r2SCAN with HSE06 band edges gives a native Ca interstitial ($\mathrm{Ca_{i}}$) in Ca$_{6}$HfO$_{8}$ (Fm$\bar{3}$m) (remark: further charges may be stable) a number of unpaired electrons in the +2 charge state of 0.00 and a number of unpaired electrons in the +1 charge state of 1.

r2SCAN with HSE06 band edges gives an Al vacancy (VAl) in InAlN$_{2}$ (Pna2$_{1}$) (remark: further charges may be stable) a number of unpaired electrons in the -3 charge state of 0.00.

r2SCAN+rVV10 with HSE06 band edges gives a substitutional Sn impurity at the In site (SnIn) in ZnIn$_{2}$Te$_{3}$Se (P1) (site 1a at 0.24 0.76 0.48) a number of unpaired electrons in the +1 charge state of 0.00, a number of unpaired electrons in the 0 charge state of 1 and a number of unpaired electrons in the -1 charge state of 0.00.

r2SCAN with HSE06 band edges gives F on O's site in Ba2ZnMoO6 (Fm-3m) (remark: further charges may be stable) a number of unpaired electrons in the +1 charge state of 0.00 and a number of unpaired electrons in the 0 charge state of 1.

r2SCAN with HSE06 band edges predicts that V on Zn's site in Zn4V2O9 (P21) (site 2a at 0.28 0.7 0.39) has a number of unpaired electrons in the +3 charge state of 0.00, a number of unpaired electrons in the +2 charge state of 1, a number of unpaired electrons in the +1 charge state of 2 and a number of unpaired electrons in the 0 charge state of 3.

r2SCAN+rVV10 with HSE06 band edges gives Sn vacancy in Ga4SnSb2Se (I-42m) a number of unpaired electrons in the 0 charge state of 0.00, a number of unpaired electrons in the -1 charge state of 1 and a number of unpaired electrons in the -2 charge state of 0.00.

r2SCAN+rVV10 with HSE06 band edges predicts that a substitutional N impurity at the Se site (NSe) in Ag$_{2}$CdSnSe$_{3}$S (Cm) (site 4b at 0.12 0.24 0.74) (remark: further charges may be stable) has a number of unpaired electrons in the 0 charge state of 1 and a number of unpaired electrons in the -1 charge state of 0.00.

r2SCAN with HSE06 band edges predicts that a substitutional Cl impurity at the O site (ClO) in Mg$_{3}$Al$_{14}$O$_{24}$ (Cm) (site 2a at 0.27 0 0.63) (remark: further charges may be stable) has a number of unpaired electrons in the +1 charge state of 0.00 and a number of unpaired electrons in the 0 charge state of 1.